DFT results

FePd5Pt2 [Pbam]; r2SCAN; electron occupation of the 3d subshell per iron atom 6.3; barycentre of the filled part of the Fe 3d band referenced to the Fermi energy -4.04 eV; electron occupation of the 4d subshell per palladium atom 9.3; barycentre of the filled part of the Pd 4d band referenced to the Fermi energy -2.84 eV; electron occupation of the 5d subshell per platinum atom 9.0; barycentre of the filled part of the Pt 5d band referenced to the Fermi energy -3.09 eV
Bi2PtPd5 [Pbam]; r2SCAN; electron occupation of the 4d subshell per palladium atom 9.3; barycentre of the filled part of the Pd 4d band referenced to the Fermi energy -2.95 eV; electron occupation of the 5d subshell per platinum atom 9.1; barycentre of the filled part of the Pt 5d band referenced to the Fermi energy -3.16 eV; electron occupation of the 6s subshell per bismuth atom 1.7; barycentre of the filled part of the Bi 6s band referenced to the Fermi energy -11.58 eV
WMg3O6 [Pa-3]; r2SCAN; electron occupation of the 5d subshell per tungsten atom 3.0; centroid of the occupied W 5d PDOS (E_VBM = 0) -4.09 eV; electron occupation of the 2p subshell per oxygen atom 5.2; centroid of the occupied O 2p PDOS (E_VBM = 0) -1.94 eV
AuPdSr2As2 [P-6m2]; r2SCAN; electron occupation of the 4d subshell per palladium atom 9.5; barycentre of the filled part of the Pd 4d band referenced to the Fermi energy -2.64 eV; electron occupation of the 5d subshell per gold atom 9.7; barycentre of the filled part of the Au 5d band referenced to the Fermi energy -4.86 eV; electron occupation of the 4s subshell per arsenic atom 1.7; barycentre of the filled part of the As 4s band referenced to the Fermi energy -10.84 eV
LaGeS3 [P21/c]; r2SCAN; electron occupation of the 3p subshell per sulfur atom 4.6; centroid of the occupied S 3p PDOS (E_VBM = 0) -2.33 eV
AgCu2O2(SO4)2 [C2/m]; r2SCAN; electron occupation of the 2p subshell per oxygen atom 4.8; barycentre of the filled part of the O 2p band referenced to the Fermi energy -3.77 eV
C20H12FIO2S [P-1]; r2SCAN+rVV10; electron occupation of the 3p subshell per sulfur atom 2.7; centroid of the occupied S 3p PDOS (E_VBM = 0) -5.56 eV; electron occupation of the 5p subshell per iodine atom 5.0; centroid of the occupied I 5p PDOS (E_VBM = 0) -1.73 eV; electron occupation of the 2p subshell per fluorine atom 5.2; centroid of the occupied F 2p PDOS (E_VBM = 0) -6.14 eV
VY2B6 [P6/mmm]; r2SCAN; electron occupation of the 4d subshell per yttrium atom 2.1; barycentre of the filled part of the Y 4d band referenced to the Fermi energy -3.60 eV; electron occupation of the 3d subshell per vanadium atom 3.7; barycentre of the filled part of the V 3d band referenced to the Fermi energy -1.90 eV; electron occupation of the 2p subshell per boron atom 2.5; barycentre of the filled part of the B 2p band referenced to the Fermi energy -3.90 eV
CsAsS [C2/m]; r2SCAN+rVV10; electron occupation of the 5p subshell per cesium atom 6.0; centroid of the occupied Cs 5p PDOS (E_VBM = 0) -8.67 eV; electron occupation of the 4s subshell per arsenic atom 1.7; centroid of the occupied As 4s PDOS (E_VBM = 0) -10.74 eV; electron occupation of the 4p subshell per arsenic atom 3.2; electron occupation of the 3p subshell per sulfur atom 4.9
Ba2SiTe5 [Cm]; r2SCAN+rVV10; electron occupation of the 5p subshell per barium atom 6.0; centroid of the occupied Ba 5p PDOS (E_VBM = 0) -13.42 eV; electron occupation of the 3p subshell per silicon atom 2.6; electron occupation of the 5s subshell per tellurium atom 1.8; centroid of the occupied Te 5s PDOS (E_VBM = 0) -10.68 eV; electron occupation of the 5p subshell per tellurium atom 4.7
Sn7TeBr12 [R-3]; r2SCAN+rVV10; electron occupation of the 5s subshell per tin atom 1.9; centroid of the occupied Sn 5s PDOS (E_VBM = 0) -5.44 eV; electron occupation of the 5p subshell per tin atom 1.5; electron occupation of the 5s subshell per tellurium atom 1.7; centroid of the occupied Te 5s PDOS (E_VBM = 0) -10.97 eV; electron occupation of the 5p subshell per tellurium atom 4.4
Al6Ga12Zn [R-3]; r2SCAN; electron occupation of the 3d subshell per zinc atom 9.9; barycentre of the filled part of the Zn 3d band referenced to the Fermi energy -8.08 eV; electron occupation of the 4s subshell per gallium atom 1.2; barycentre of the filled part of the Ga 4s band referenced to the Fermi energy -5.59 eV; electron occupation of the 4p subshell per gallium atom 1.9; barycentre of the filled part of the Ga 4p band referenced to the Fermi energy -4.19 eV
CdPb2Cl6 [Pnnm]; r2SCAN+rVV10; electron occupation of the 6s subshell per lead atom 2.0; centroid of the occupied Pb 6s PDOS (E_VBM = 0) -5.99 eV; electron occupation of the 6p subshell per lead atom 1.2; electron occupation of the 4d subshell per cadmium atom 10; centroid of the occupied Cd 4d PDOS (E_VBM = 0) -7.15 eV; electron occupation of the 3p subshell per chlorine atom 5.5
V6ZrGe6 [P6/mmm]; r2SCAN; electron occupation of the 4p subshell per germanium atom 2.9; barycentre of the filled part of the Ge 4p band referenced to the Fermi energy -3.46 eV
InPtPdTi [F-43m]; r2SCAN; electron occupation of the 3d subshell per titanium atom 2.7; barycentre of the filled part of the Ti 3d band referenced to the Fermi energy -2.39 eV; electron occupation of the 4d subshell per palladium atom 9.3; barycentre of the filled part of the Pd 4d band referenced to the Fermi energy -3.49 eV; electron occupation of the 5d subshell per platinum atom 9.0; barycentre of the filled part of the Pt 5d band referenced to the Fermi energy -3.85 eV
Y5Pd2Bi [I4/mcm]; r2SCAN; electron occupation of the 6p subshell per bismuth atom 3.8; barycentre of the filled part of the Bi 6p band referenced to the Fermi energy -3.09 eV